Computed values

Q: What does r²SCAN give for YSiF7 in P21/c?
A: The second-order elastic constant C11 is 148 GPa, the second-order elastic constant C12 is 43.6 GPa, the second-order elastic constant C13 is 56.1 GPa, the second-order elastic constant C22 is 91.2 GPa, the second-order elastic constant C23 is 46.0 GPa and the second-order elastic constant C33 is 134 GPa.

Task: estimate the r²SCAN result for Np2ScNa3S6 in C2/m.
Answer: energy separation between the spin-up and spin-down valence band maxima 2.11 eV and spin splitting between the conduction band edges 0.34 eV

Task: estimate the r2SCAN+U result for CrSO4F in C2/c.
Answer: bulk elastic modulus 74 GPa

Task: estimate the r²SCAN result for AuPt3Fe2 in P4/mmm (remark: metallic, and in good metals electrons carry most of the heat).
Answer: B/G ratio 3.73, compressional wave velocity 4.07 km s⁻¹, transverse acoustic velocity 1.81 km s⁻¹, average speed of sound 2.04 km s⁻¹, Debye temperature TD 248 K and minimum lattice thermal conductivity κ_min 0.71 W m⁻¹ K⁻¹